{"compound": "Th2AsON", "space_group": "P2/m", "method": "HSE06", "cell volume per atom [A^3/atom]": 20}
{"compound": "K3NiCl5", "space_group": "P63/mcm", "method": "r2SCAN+U", "ρ [g/cm3]": 2.60}
{"compound": "KGeCl3", "space_group": "P212121", "method": "DD-r2SCANH with spin-orbit coupling", "theoretical band gap Eg [eV]": 6.2}
{"compound": "Ni3O4", "space_group": "Pbam", "method": "r2SCAN+U", "ρ [g/cm3]": 6.05}
{"compound": "KCrTe2", "space_group": "R-3m", "method": "r2SCAN+rVV10", "maximum atomic magnetic moment μ_max [Bohr magnetons]": 3.23, "net magnetization [T]": 0.30, "energy by which FM order is favored over the best competing order [meV per magnetic atom]": 0.0}
{"compound": "Lu5IrSb3", "space_group": "P63/mcm", "method": "r2SCAN", "heat of formation [eV per atom]": -0.9}
{"compound": "CsMn3FeAs3", "space_group": "Pmm2", "method": "r2SCAN+rVV10", "heat of formation [eV per atom]": -0.5}
{"compound": "BeHF", "space_group": "Cmce", "method": "r2SCAN+rVV10", "heat of formation [eV per atom]": -1.7}